compound, space group, method, calculated band gap [eV]
CaIn2Sb2, R-3m, r2SCAN+rVV10, 0.0